crystal & space group & system & method & result \\
\hline
B2CuRh5Sc2 & No. 127 & - & SCAN+rVV10 & electronic DOS in a window of about ±0.4 eV centered on the Fermi energy 0.468 states/eV per atom \\
dimanganese boride (Mn2B) & No. 140 & - & MS2 & electronic DOS in a window of about ±0.4 eV centered on the Fermi energy 0.940 states/eV per atom \\
Ti6GaSi & P-6m2 & neutral Ti vacancy (site 1 of 2), 24-atom cell & PBEsol & electronic DOS in a window of about ±0.4 eV centered on the Fermi energy 1.086 states/eV per atom \\
Mn2Si2Y & No. 139 & Ga incorporated on the Si sublattice (Ga_Si), 5.56% Ga & MS1 & electronic DOS in a window of about ±0.4 eV centered on the Fermi energy 0.486 states/eV per atom; spin polarisation near the Fermi level -29.51 %; M_tot per cell 35.97 μB; highest spin moment of any atom 2.326 μB \\